First-principles data

Within MEAM (force field), monoclinic CoNiAl$_{2}$ (space group P2$_{1}$) is found to have a bulk modulus of 142 GPa.
Within DFT-PBE, monoclinic K$_{6}$Cl$_{5}$Br (space group C2/m) is found to have a bulk modulus of 19 GPa.
L12 LaPb3 (space group Pm-3m) was studied in DFT-PBE, where its bulk modulus equals 47 GPa.
NaAgLi2Se2 (space group P-4m2) was studied in DFT-PBE, where its bulk modulus equals 36 GPa.
Within EAM (force field), fcc platinum is found to have a bulk modulus of 281 GPa. In experiments on Pt (Fm-3m), the bulk modulus is 277 GPa (298 K).
Ga2AsBr (space group Pmn21) was studied in MACE-MPA-0 (machine-learned potential) (remark: doubtful: it relaxed to a cell whose proportions differ from the given one's by over 8%), where its bulk modulus equals 22 GPa.
Within DFT-PBEsol, Cu2GaAlO4 (space group P-3m1) is found to have a bulk modulus of 174 GPa.
cubic Ti$_{3}$Fe$_{5}$ (space group Im$\bar{3}$m) was studied in DFT-PBEsol, where its bulk modulus equals 210 GPa.
Within SevenNet-l3i5 (machine-learned potential), orthorhombic Hf$_{2}$SiGeO$_{8}$ (space group C222) is found to have a bulk modulus of 191 GPa.
Within SevenNet-0 (machine-learned potential), monoclinic MgCuZn$_{2}$O$_{4}$ (space group Pm) is found to have a bulk modulus of 124 GPa.
monoclinic MgCd$_{2}$HgTe$_{4}$ (space group Cm) was studied in DFT-PBEsol, where its bulk modulus equals 40 GPa.
Within DFT-PBE, monoclinic Cs$_{2}$BiSbO$_{4}$ (space group C2) is found to have a bulk modulus of 19 GPa.
Within PET-OMat-S (machine-learned potential), trigonal ScCoTeSe (space group P3m1) is found to have a bulk modulus of 58 GPa.
Within DFT-PBE, monoclinic LaScSi$_{2}$O$_{7}$ (space group C2) is found to have a bulk modulus of 132 GPa.
Within BLYP, SrCa3Hg2Sn2 (space group P-4m2) is found to have a bulk modulus of 33 GPa.
tetragonal Cs$_{2}$Li$_{2}$Br$_{3}$Cl (space group P4mm) was studied in DFT-PBE, where its bulk modulus equals 15 GPa.
Within PET-MAD-S 1.6+D3(BJ) (machine-learned potential), monoclinic Bi$_{4}$Sb$_{4}$Se$_{6}$Te$_{5}$S (space group Pm) is found to have a bulk modulus of 32 GPa.
trigonal ordered In$_{0.5}$Ga$_{0.5}$N (space group P3m1) was studied in PET-OMat-S (machine-learned potential), where its bulk modulus equals 137 GPa.
Within SevenNet-l3i5 (machine-learned potential), RhCo (space group P-6m2) is found to have a bulk modulus of 184 GPa.
monoclinic HfSnCl$_{8}$ (space group P2) was studied in SevenNet-0+D3(BJ) (machine-learned potential), where its bulk modulus equals 13 GPa.
Within DFT-PBEsol, CrMoCN (space group P-6m2) is found to have a bulk modulus of 371 GPa.
Within PET-OMat-S (machine-learned potential), orthorhombic Ga$_{3}$Al$_{2}$AsSb$_{4}$ (space group Imm2) is found to have a bulk modulus of 48 GPa.
Within PET-OMat-S (machine-learned potential), monoclinic OsFeNi$_{2}$B$_{4}$ (space group Pm) is found to have a bulk modulus of 272 GPa.
Within DFT-PBEsol, Cd4SSeTe2 (space group Cm, no. 8) is found to have a bulk modulus of 47 GPa.